Calculated properties

Crystal  Symmetry  Theory  E_form [eV atom⁻¹]
In₄K₃Na₃O₁₂Sc₂  C2/m  HSEsol  -2.12
NbScSe₂  P-6m2  r2SCAN  -1.24